First-principles data

reaction cod* → cyclo[CCH2CH2CHCHCH2CH2CH]* + H* on Rh(211), cod: 1,5-cyclooctadiene; optB88-vdW//rev-vdW-DF2 (remark: not checked against measurements); reaction energy with each species adsorbed separately -0.05 eV
Hf0.5Zr0.5O2 with the tetragonal P42/nmc structure, -3% biaxial strain relative to the polar phase's (011) plane, lowest-energy orientation for this phase, one Hf16Zr16O64 SQS cell; r2SCAN (remark: not checked against measurements; the tetragonal cell is distorted, and is tetragonal only on average); shortest pseudocubic lattice parameter 5.109 Å; second-longest pseudocubic lattice parameter 5.147 Å; max(apc, bpc, cpc) 5.397 Å
gaseous In(NH3)⁺, singlet, cation of: ammineindium; ωB97X-D3(BJ); d(In–N) 2.506 Å
monoclinic HfO2 (#14), C interstitial defect, charge +1, spin 1/2, about C1 symmetry, nucleus: O with 1 C at 1.41 Å and 3 Hf at 2.16 to 2.32 Å, 1.41 Å from the atom with the most spin; r2SCAN on HSE06 geometries (remark: in a test radical the isotropic part was over 25% off the all-electron value); ¹⁷O isotropic hyperfine coupling constant -23.9 MHz; b(¹⁷O) in A∥ = a + 2b -14.3 MHz
a shorted capacitor of polar (Pca21) Hf0.5Zr0.5O2 (001) between W(111) electrodes, 8 cation planes thick, ordered alloy, bcc W strained to fit the film, abrupt single-domain model, polarization counted from cubic fluorite; r2SCAN+rVV10 (remark: the same calculation in HSE06 missed its lab check; the electrode is strained by up to 6.7%); EC − EF at the interface that the polarisation points away from 1.57 eV; electron barrier Φe at the interface with positive bound polarization charge 2.18 eV; Φp (P pointing away from the interface) 3.06 eV; hole barrier Φh at the interface with positive bound polarization charge 2.45 eV
reaction GeOF2(g) + e⁻ → GeF2(g) + O⁻(g); ωB97M-V//ωB97X-D3(BJ) (remark: not checked against measurements; unsure, as CCSD(T) disagrees); thermochemical threshold Eth(0 K) 1.26 eV
the gas-phase reaction Si(OMe)3(OEt) → Si(OH)(OMe)3 + C2H4; PBE0-D3(BJ) (remark: not checked against measurements); enthalpy change of the reaction at 298 K 68.6 kJ/mol; ΔS of reaction at T = 298 K and p = 1 bar 163 J/(mol K)
amorphous mixed oxide of indium, gallium and zinc in the atomic proportions 3:1:2, Ga atom (bonded to 4 O and 1 H; to 5 O without the defect; 2.16 Å from the defect) at interstitial H (charge -1; as H on metal; nearest metals In at 1.8 Å, Ga at 2.2 Å, Zn at 2.3 Å, In at 3.1 Å and In at 3.3 Å); r2SCAN (remark: such values missed their lab check; a learned potential made the glass; usually not the lowest form at this charge); ⁷¹Ga C_Q 19.6 MHz; ηQ 0.57
clean Mo(110), pinacolborane adsorbed, lateral cell area: 1.12 nm²; r2SCAN+rVV10; Δμ per cell on adsorption (positive for positive end outward) 0.66 e Å; work-function shift on adsorption -1.09 eV; zero-point correction to the adsorption energy, ΔE_ZPE -0.08 eV; entropy of adsorption in the harmonic approximation at 250 °C and 1 bar -181 J/(mol K)
a-InGaZnO4 model prepared by cooling at 3 K/ps, O atom (bonded to 1 In, 1 Ga and 1 Zn; 3.24 Å from the defect) at an O vacancy (charge +2; the missing O was bonded to 1 In, 2 Ga and 1 Zn; nearest metals In at 2.2 Å, Zn at 2.4 Å, Ga at 2.5 Å, Ga at 2.8 Å and In at 3.1 Å); r2SCAN (remark: such values missed their lab check; a learned potential made the glass); electric quadrupole coupling constant C_Q of the O-17 nucleus 5.60 MHz; ηQ 0.46
Y4Co3Ga16 (P4/mmm), r2SCAN structure; LAK; Fermi velocity averaged over the Fermi surface 6.08 ×10⁵ m/s
tetragonal NbAs (#109), unsupported (001) film with a thickness of 1.18 nm, made, 8 atomic layers thick, inequivalent surfaces, Nb-terminated top covered by an ordered nitrogen overlayer at 8.3 atoms nm⁻²; r2SCAN (remark: this method missed its lab check on elements' work functions); mean work function φ (upper and lower surfaces) 5.99 eV
the gas-phase dissociative ionization e⁻ + SnH3(CF3) → SnH2(CF3)⁺ + H + 2 e⁻; r2SCAN-D4//ωB97X-D3(BJ) (remark: not checked against measurements); thermochemical threshold Eth(0 K) 11.19 eV
potassium adatom on a free-standing trigonal-prismatic (2H) MoS2 monolayer; rev-vdW-DF2; most stable charge state for EF at midgap 1 e
gaseous VO(OH), name: hydroxooxovanadium; CCSD(T)//ωB97X-D3(BJ) (remark: not checked against measurements); vertical ionization energy 8.49 eV; adiabatic ionization potential 7.93 eV; electron affinity (vertical) 1.14 eV; electron affinity E(optimized neutral) − E(optimized anion) 1.33 eV; VDE of the anion 1.39 eV
substitutional hydrogen on an oxygen site, H_O, in amorphous indium gallium zinc oxide (In:Ga:Zn = 3:1:1), averaged over sites; r2SCAN (remark: a learned potential made the glass; not checked against measurements; leaves out levels buried in the valence band, so may be too shallow; some of its traps are shallow in r2SCAN, and may ionise in a larger cell); occupied defect Kohn–Sham eigenvalue relative to the CBM, charge -1 -0.11 eV
Hf0.5Zr0.5O2 (polar orthorhombic, No. 29) doped with V on 6.25% of cation sites and N on 3.12% of anion sites, at zero stress, one Hf15Zr15V2O62N2 SQS realization, spatially uniform switching, roles of polar and spacer layers exchanged; PBEsol (remark: not checked against measurements); total energy change on polarization reversal with the dopant configuration frozen 15.0 meV per formula unit; spontaneous polarization Ps (half the switched charge along c) 48.1 μC/cm2
the gas-phase dissociative electron attachment e⁻ + GaH(PH3) → Ga(PH3) + H⁻; ωB97M-V//ωB97X-D3(BJ) (remark: not checked against measurements); thermochemical threshold Eth(0 K) 2.08 eV
clean Ru(0001), reaction HfCl4 → HfCl3* + Cl* at a full inhibitor layer of butylamine (bound by BuNH2 → C4H10N* + ½ H2; 2.5 per nm²), less one molecule per cell,, A = 1.57 nm², P = 10 Pa; transition-state theory on rev-vdW-DF2//r2SCAN+rVV10 (remark: not checked against measurements; the product can fall back, so it assumes a further step that takes 1 s; with estimated vibrations); log10 of net reaction events per site per second at 150 °C, disregarding competing reactions -0.8; log10 of net reaction events per site per second at 250 °C, disregarding competing reactions -0.5; log10 of net reaction events per site per second at 350 °C, disregarding competing reactions -0.4
perovskite LaAlO3, stress-free, space group Imma, pseudocubic axes a ≤ b ≤ c; r2SCAN+rVV10 (remark: not checked against measurements; its symmetry isn't settled); mean interoctahedral B–X–B bond angle 171.1 °; largest cell-angle deviation Δθ_max from 90° 0.1 °
bare W(110), surface W atom (bonded to 10 W, and to Mo and Cl of the adsorbate; 0.1 Å above the adsorbate-free surface's top heavy atom; one of 4 alike) beside the adsorbed product of the step MoCl4* → MoCl3* + Cl* (earlier: MoCl5 dissociates at its bond to Cl), coverage 0.88 per nm²; r2SCAN+rVV10 (remark: the product may have lower forms); length of the shortest tungsten–tungsten bond 2.65 Å; maximum W–W bond length 3.22 Å; bond length between surface W and adsorbate Mo 2.56 Å; bond length between surface W and adsorbate Cl 2.66 Å
iPrOH adsorbed on bare cubic TaN(100), distorted, intact molecule, surface coverage 0.65 nm^-2; rev-vdW-DF2 (remark: the same calculation in r2SCAN+rVV10 missed its lab check; the thin slab distorts; the surface is metastable, as it has a lower form); adsorption energy E_ads (negative = exothermic) -1.17 eV
diamond cubic Si (#227), complex formed by a N interstitial defect and an O interstitial defect, charge 0, spin 1/2, about Cs symmetry, nucleus: Si with 1 N at 1.75 Å and 3 Si at 2.32 to 2.42 Å, 2.72 Å from the atom with the most spin; HSE06 (remark: this charge is never the stable one); ∫(ρ↑ − ρ↓) dV over the atom's Voronoi cell 0.028 electrons; Ns↑ − Ns↓ in the atom's PAW sphere 0.004 electrons; d-orbital spin population in the atom's PAW sphere 0.006 electrons
amorphous indium gallium oxide with an atomic In:Ga ratio of 1:1, O atom (bonded to 3 In and 1 Ga; 3.61 Å from the defect) at interstitial H (charge -1; as H on metal; nearest metals Ga at 1.6 Å, In at 1.8 Å, Ga at 3.3 Å, In at 3.3 Å and In at 3.5 Å); LAK on r2SCAN geometries (remark: such values missed their lab check; a learned potential made the glass; usually not the lowest form at this charge; includes a lasting rearrangement of the glass); electric quadrupole coupling constant C_Q of the O-17 nucleus 3.21 MHz
gas-phase reaction Si(CH3)3(OCH3) + SiH(NH2)3 → SiH(CH3)3 + Si(NH2)3(OCH3), second reactant: a molecular model of a hydride on nitride; surface modeled: silicon nitride; ωB97X-D3(BJ); molar reaction entropy ΔrS at T = 298 K and p = 1 bar -4.7 J/(mol K); ΣZPE(products) − ΣZPE(reactants) 0.4 kJ/mol
polar orthorhombic (Pca21) Hf0.5Zr0.5O2 with Ga on 6.25% of the cation sites and compensating vacancies on 1.56% of the O sites, (001) film at -1% biaxial strain, one quasi-random Hf15Zr15Ga2O63 cell, lowest unconstrained path found for polarization reversal in 32 formula units; LDA (remark: not checked against measurements); ferroelectric switching barrier 31.1 meV per formula unit
(111) surface of silver carrying 0.9 Cl per nm² on the terrace, etch step *AgCl + *Cl → AgCl2(g) (the Ag is an adatom, and takes Cl from the terrace), lateral cell area of 1.15 nm²; rev-vdW-DF2//r2SCAN+rVV10 (remark: not checked against measurements; its electronic state is in doubt; the open-shell product is less sure; the saddle may be that of another motion); overall barrier including desorption (largest rise from any state to a later one) 3.06 eV
interstitial metal atom, Sr, in a-SiN:H with hydrogen concentration of 20 at.%, in charge state 0, mean value across supercells; PBEsol on r2SCAN geometries (remark: not checked against measurements; the glass is a bond-switching model; a lower path may be missing; the guest binds to a flaw of the glass in some cells); migration energy barrier to a distance of 10 Å, referenced to the lowest site 3.40 eV
O-vacancy defect near the interface of an amorphous HfO2 film on amorphous In2O3, 0.5 Å into the amorphous In2O3 from interface 2, total charge +1, reaction: H in the O vacancy → the vacancy + H on a nearby anion; HISS + transition-state theory with a kT/h prefactor (remark: one path at one site in one model; an end point may not be fully relaxed; may include a change elsewhere in the stack; not checked against measurements); log10 kf (kf in s⁻¹, ZPE-corrected) at 125 °C -1.3; log10 kf (kf in s⁻¹, ZPE-corrected) at 400 °C 4.7
polar Pca2₁ phase of ZrO2 with 6.25 cat.% Al and compensating vacancies on 1.56% of O sites, Zr30Al2O63 SQS (one configuration), (001) film strained biaxially by -3%, collective polarization reversal, o-t-o path; HSE06 on r2SCAN+rVV10 geometries (remark: not checked against measurements); ferroelectric switching barrier 56.8 meV per formula unit
a free-standing (111) film of 4 cation layers cut from cubic P-43m ZrO2, bare, held to its symmetry; r2SCAN+rVV10 (remark: not checked against measurements; keeps its phase only while its symmetry is held); γ_surf (mean of both faces) 1.39 J m-2; energy with respect to the bulk monoclinic (P21/c) phase 577.8 meV per cation; E − E_min (E_min: lowest energy found for this film) 10 meV per cation; absolute difference in E_vac between the top and bottom surfaces 0.06 eV
amorphous In-Ga-Zn oxide (In:Ga:Zn = 5:1:3), O atom (of a hydroxyl; neighbours In at 2.19 Å (which has 6 O), In at 2.21 Å (6 O), In at 2.44 Å (6 O); H at 0.966 Å; 0.97 Å from the defect) at interstitial H (charge +1; as a hydroxyl; nearest metals Zn at 2.3 Å, In at 2.6 Å, In at 2.7 Å, In at 2.7 Å and Zn at 3.0 Å); r2SCAN (remark: not checked against measurements; a learned potential made the glass; without the cell's charged background, about 0.2 eV higher per unit of positive charge; with the core hole its sign may differ); O 1s XPS binding energy shift (initial-state approximation) referenced to the mean of all O sites in the defect-free film 0.88 eV; initial-state ΔBE(O 1s) vs. the same atom without the defect 1.69 eV